At the HISS level, defect complex of an oxygen vacancy and an added sulfur atom near the a-Al$_2$O$_3$/a-InGaZnO$_4$ heterointerface (2.4 Å into the amorphous InGaZnO4 from interface 1) (remark: one site in one model; a metastable level in HSE06; the same calculation in HSE06 missed its lab check) shows a transition level above valence band of amorphous InGaZnO4 (+1/0) of 1.24 eV.